DFT results

[PBEsol] NiMg3F8 (space group P2/m): largest on-site spin moment = 1.685 μ_B